Computed values

Calculations on the Er/GaSb(110) interface with r2SCAN meta-GGA yield an interfacial energy of -2.46 J m-2.
With r2SCAN meta-GGA, we obtain for the ScSi/GaSb(110) interface an interfacial energy of 0.468 J m-2.
Calculations on the Sc/SiGe(110) interface with r2SCAN meta-GGA yield an interfacial energy of -2.76 J m-2.
Calculations on the Sr5Ge3/SiGe(001) interface with r2SCAN meta-GGA yield an interfacial energy of -0.116 J m-2.
With r2SCAN meta-GGA, we obtain for the V/SiGe(001) interface an interfacial energy of 0.203 J m-2.
Calculations on the Lu/BP(110) interface with r2SCAN meta-GGA yield an interfacial energy of -1.80 J m-2.
Calculations on the HfN/Ge(001) interface with r2SCAN meta-GGA yield an interfacial energy of 1.46 J m-2.
Calculations on the Na/BeTe(110) interface with r2SCAN meta-GGA yield an interfacial energy of -2.01 J m-2.
With r2SCAN meta-GGA, we obtain for TaC on Ga2AsSb(001) an interfacial energy of 1.36 J m-2.
Calculations on the TiGe2/InGaAs2(110) interface with r2SCAN meta-GGA yield an interfacial energy of 0.772 J m-2.
Calculations on the Ba/SiGe(110) interface with r2SCAN meta-GGA yield an interfacial energy of -0.500 J m-2.
With r2SCAN meta-GGA, we obtain for the CaGe2/Ge(111) interface an interfacial energy of 0.136 J m-2.
With r2SCAN meta-GGA, we obtain for the NiAs/Cd2SeTe(001) interface an interfacial energy of 0.890 J m-2.
Calculations on the YAs/ZnTe(001) interface with r2SCAN meta-GGA yield an interfacial energy of 0.259 J m-2.
With r2SCAN meta-GGA, we obtain for the La/SiGe(001) interface an interfacial energy of -2.47 J m-2.
With r2SCAN meta-GGA, we obtain for the Pt/Si(110) interface an interfacial energy of -4.36 J m-2.
With r2SCAN meta-GGA, we obtain for the Y3Si5/SiGe(110) interface an interfacial energy of 0.521 J m-2.
With r2SCAN meta-GGA, we obtain for the Dy/BP(001) interface an interfacial energy of -1.16 J m-2.
Calculations on the Ag/GaP(001) interface with r2SCAN meta-GGA yield an interfacial energy of 1.05 J m-2.
With r2SCAN meta-GGA, we obtain for the Pt/GaAs(110) interface an interfacial energy of -0.862 J m-2.
Calculations on Hf3Si2 on InAs(110) with r2SCAN meta-GGA yield an interfacial energy of 0.726 J m-2.
Calculations on the ScSi/Si(111) interface with r2SCAN meta-GGA yield an interfacial energy of 1.04 J m-2.
With r2SCAN meta-GGA, we obtain for the Y5Si3/Si(001) interface an interfacial energy of 0.468 J m-2.
Calculations on NiAl on InAs(001) with r2SCAN meta-GGA yield an interfacial energy of 1.19 J m-2.